Computed values

Calculations on an O atom (bonded to 3 In and 1 Zn; 2.64 Å from the defect) at interstitial H (charge -1; as H on metal; nearest metals Ga at 1.6 Å, Zn at 2.0 Å, Ga at 2.6 Å, Zn at 3.1 Å and In at 3.2 Å) in amorphous InGaZnO4 with a low mass density of 5.53 g cm⁻³ with r2SCAN meta-GGA (remark: not checked against measurements; a learned potential made the glass; usually not the lowest form at this charge; without the cell's charged background, about 0.2 eV higher per unit of positive charge; with the core hole its sign may differ) yield an initial-state ΔBE(O 1s) vs. the O mean in the defect-free film of -0.01 eV and an initial-state contribution to the O 1s binding energy shift, referenced to the same atom with no defect present of 0.02 eV.